1. a-TiSi2O6, one CO2 molecule, at one cell's bottleneck, in a ring of 7 Si and 7 O atoms, centred 1.74 Å from the nearest atom of the undisturbed glass, closest contact C to O 2.56 Å: rev-vdW-DF2 on r²SCAN+rVV10 geometries (remark: not checked against measurements; a learned potential made the glass; for the intact gas, which may also react with the glass) permeation barrier (highest point on the lowest-barrier path through the glass, relative to the free gas) 1.10 eV, overall diffusion barrier along the optimal minimum-energy path (MEP) through the glass, referenced to the lowest-energy site 1.59 eV